Task: estimate the r2SCAN molecular dynamics result for the O recoil in silicon(IV) oxide (alpha-quartz phase, 2 bonds to silicon, simulation cell of 180 atoms at 0 K, initial velocity roughly 3° from straight at a bond partner, 3° from head-on to a bonded neighbour and 71° from c, Si atom 1.6 Å forward along the launch line and 0.1 Å off it) (remark: this method missed its lab check in oxides; the pseudopotentials are a few % off in the closest collision; from the kinematics of one head-on collision with a free atom).
Answer: threshold H ion energy for any lasting displacement damage 220 eV, threshold He ion energy for any lasting displacement damage 76.7 eV, threshold B ion energy for any lasting displacement damage 51.0 eV, threshold F ion energy for any lasting displacement damage 49.5 eV, threshold Ar ion energy for any lasting displacement damage 60.1 eV and threshold As ion energy for any lasting displacement damage 84.7 eV